formula & space group & method & volume [Å3/atom] \\
\hline
Lu$_{15}$Bi$_{16}$ZrO$_{48}$ & R3 & r2SCAN meta-GGA & 15.2 \\
HfNb$_3$C$_4$ & Pm$\bar{3}$m & r2SCAN meta-GGA & 11.5 \\